First-principles data

Crystal  Space group  System  Theory  Electronic DOS in a window of about ±0.2 eV centered on the Fermi energy [states/eV per atom]  Energy relative to the unstrained structure [meV per atom]  Applied uniaxial stress (σ > 0 for tension) [GPa]
ScTaC2  Pmmn  -3% uniaxial strain along [100], other dimensions held  r²SCAN  0.120  17.73  -16.38